Task: estimate the PET-OMat-S+D3(BJ) (machine-learned potential) result for the (110) face of Ag3 K1 Te2 (space group C2/m, monoclinic) (film thickness 13.0 Å).
Answer: surface energy 0.50 J/m²

Q: What does mBEEF give for K substituting for Ba in Ba2LaFeO6 (space group Fm-3m) (1 in 8) (remark: not the ground state)?
A: The net spin moment of the cell is 13 μB and the largest spin moment on one atom is 2.501 μB.

Q: What does HSE06 give for the (001) surface of ZrF4 (space group P21/c) (15.3 Å film)?
A: The surface energy is 0.54 J/m².

Task: estimate the HSE06 result for the (110) face of Ca1 La1 Zn1 (space group I4mm, tetragonal) (film thickness 10.2 Å).
Answer: work function 2.90 eV

Q: What does PBEsol give for P2 Pd1 W1 (space group P6$_3$/mmc, hexagonal)?
A: The volume is 14.8 Å³ per atom.

Task: estimate the rev-vdW-DF2 result for the (11-20) surface of Hf4C2AsTe (space group P-6m2) (5.1 Å film).
Answer: work function 4.12 eV

Q: What does HSE06 give for Ag1 F1 Pb1 Se1 (space group P4/nmm, tetragonal)?
A: The volume is 20.4 Å³ per atom.

Task: estimate the HSE06 result for the (100) face of As1 Te3 Y4 (space group I4/mmm, tetragonal) (film thickness 9.0 Å) (remark: doubtful: it includes the strain energy of another functional's geometry).
Answer: surface energy 0.43 J/m²

Task: estimate the optPBE-vdW result for HfMoN2 (space group Pnma).
Answer: computed band gap 0.00 eV

Task: estimate the PBEsol result for a (10-10) film of WRu5 (about 8 Å thick ({11-20} on the underlying hexagonal axes), with Co for the outermost Ru).
Answer: work function 4.78 eV

Q: What does HSE06 give for a Cl substitutional on Se (ClSe) in Cd2 Hg1 S2 Se1 (space group Imm2, orthorhombic) (1/5 substitution) (remark: doubtful: it includes the strain energy of another functional's geometry)?
A: The substitution energy is 0.32 eV.

Task: estimate the mTASK result for C4 Mo3 W1 (space group Pmn2$_1$, orthorhombic).
Answer: density of states within about 0.4 eV of the Fermi level 0.182 states/eV per atom

Task: estimate the r²SCAN result for a Se substitutional on N (SeN) in 3R beta-CuCNS (1/13 substitution).
Answer: lattice constant a 3.789 Å, lattice constant c 16.57 Å, mean distance from the doped site to its nearest neighbour 1.705 Å and change in volume per atom 1.241 %

Q: What does PBEsol give for the (100) face of Ge1 S1 Y1 (space group I4/mmm, tetragonal) (film thickness 7.5 Å)?
A: The surface energy is 1.15 J/m².

Q: What does r²SCAN give for Bi2 Cs1 Rb1 S4 (space group C2, monoclinic)?
A: The volume is 36.1 Å³ per atom.

Task: estimate the PBEsol result for a Bi substitutional on Zr (BiZr) in Hf3 O8 Zr1 (space group I$\bar{4}$2m, tetragonal) (1/5 substitution).
Answer: net spin moment of the cell 1 μB and largest spin moment on one atom 0.145 μB

Q: What does r²SCAN give for a neutral Ni vacancy in VNi2Ga (space group P63/mmc) (32-atom cell) (remark: doubtful)?
A: The mean outward shift of the defect site's first shell of neighbours is -0.128 Å and the largest shift of a host atom is 1.128 Å.

Task: estimate the PBEsol result for a neutral O vacancy (VO) in Cu2 La4 O1 (space group I4/mmm, tetragonal) (calculated in a cell of 35 atoms).
Answer: density of states within about 0.4 eV of the Fermi level 0.912 states/eV per atom

Q: What does HSE06 give for a (110) film of ZrRhCuIn (about 9 Å thick)?
A: The computed band gap is 0.00 eV.

Q: What does r²SCAN give for the (001) face of Ca4 Fe1 O5 (space group I4/m, tetragonal) (film thickness 9.4 Å) (remark: doubtful: the run may have ended in a false, metastable or unconverged electronic or spin state)?
A: The electron affinity is 1.44 eV.

Task: estimate the PBEsol result for a neutral H vacancy (next to 6 H and 3 Lu) in LuH3 (space group P-3c1) (24-atom cell, H-rich).
Answer: formation energy 1.18 eV

Q: What does r²SCAN give for Pd1 Ru1 Sb1 (space group F$\bar{4}$3m, cubic)?
A: The Poisson's ratio (Hill average) is 0.361, the longitudinal speed of sound in a polycrystal is 4.776 km/s, the transverse speed of sound in a polycrystal is 2.228 km/s and the elastic Debye temperature is 282.4 K.

Q: What does r²SCAN give for the (010) face of C4 Hf1 Nb1 Ti2 (space group Cm, monoclinic) (film thickness 4.7 Å)?
A: The computed band gap is 0.00 eV.

Task: estimate the PBEsol result for P3 Sb1 Y4 (space group Cmmm, orthorhombic).
Answer: formation energy -1.53 eV per atom